We ran r²SCAN+SOC on YZrZn2 (P4/mmm) and found that its heat of formation is -0.33 eV/atom.